First-principles data

compound & symmetry & method & bulk modulus [GPa] \\
\hline
NaLiAl2Se4 & P4/mmm & PET-OMAD-S (machine-learned potential) & 61 \\